Calculations on a Ni substitutional on Zn (NiZn) in wurtzite ZnO (P6₃mc) (charge +1, spin 3/2, about C3v symmetry, nucleus: Zn with 4 O at 1.96 to 2.03 Å, 3.22 Å from the atom with the most spin, mean of 3 alike) with HSE06 yield a ⁶⁷Zn quadrupolar coupling constant CQ of 10.4 MHz, an asymmetry parameter η of 0.23, a Voronoi spin population of the atom of 0.003 electrons, a Ns↑ − Ns↓ in the atom's PAW sphere of -0.001 electrons, a l = 1 component of the spin population in the atom's PAW sphere of 0.001 electrons and a d-orbital spin population in the atom's PAW sphere of 0.003 electrons.